DFT results

r²SCAN+D3(BJ) gives a free-standing 2D crystal of HfZr₂Se₃Te₃ (space group Cm, no. 8) (1L) a heat of formation of -1.2 eV per atom.
r²SCAN gives Hg substituting for In (site 2 of 2) in TlInBr3 (space group R3) (1 in 6) (remark: doubtful: the moment doesn't fit the electron count, so bands are partly filled on this k-mesh) a total magnetization of the cell of 0.556 μB and a largest local magnetic moment (spin contribution) of 0.126 μB.
r²SCAN predicts that AlB2-type BaGa₂ (space group P6/mmm, no. 191) has a volumetric mass density of 5.308 g/cm³ and a ⟨d_NN⟩ of 2.901 angstrom.
r²SCAN predicts that the (010) NaHgSe surface (space group C2/m, no. 12) (slab thickness = 8.0 Å) has an E_vac − E_CBM of 3.1 eV.
HISS predicts that Y₂Pd₉Te (space group P4/mmm, no. 123) has a DOS within ~0.4 eV of E_F of 0.297 states/eV per atom.
HISS gives RbGaSbH (space group P3m1) a calculated largest energy gap near the Fermi level of 1.738 eV and a calculated gap between the highest occupied and lowest unoccupied levels of 1.738 eV.
PBEsol+DMFT gives NaNiO₂ (space group Pmmn, no. 59) a largest persistent d-electron local moment in the paramagnet of 0.985 μB and a maximum short-time (τ = 0) d-shell moment of 1.326 μB.
r²SCAN predicts that a neutral Ta-on-Al antisite in Ta5AlSi2 (space group I4/mcm) (32-atom cell) has a mean outward relaxation of the nearest neighbours around the defect of 0.021 angstrom and a maximum host-atom displacement of 0.039 angstrom.
GGA-PBEsol gives Sn₅PbO₈ (space group P2/m, no. 10) an average volume per atom of 16 Å^3/atom.
r²SCAN gives KNa3H4S4 (space group P1) (remark: doubtful: it includes the strain energy of another functional's geometry) an excess enthalpy over a mechanical mixture of Pmc21 KHS and Pmc21 NaHS of 5.107 meV per atom.
MACE-MPA-0 (machine-learned potential) predicts that Sc3URe8 (space group P3m1) has a polycrystalline shear modulus in the Voigt-Reuss-Hill approximation of 56.59 GPa, a modulus of elasticity (Hill average) of 157.7 GPa, a highest Γ-point phonon frequency of the simulation cell of 252.4 cm-1, an isotropic Poisson ratio (VRH) of 0.394, a longitudinal sound speed in the polycrystalline material of 4.705 km s⁻¹ and a S-wave velocity of the polycrystalline material of 1.970 km s⁻¹.
DFT-LDA predicts that Pb substituting for Ge (site 2 of 3) in Y2CuNi3Ge4 (space group P-4m2) (1 in 12) has a DOS within ~0.4 eV of E_F of 0.472 states/eV per atom.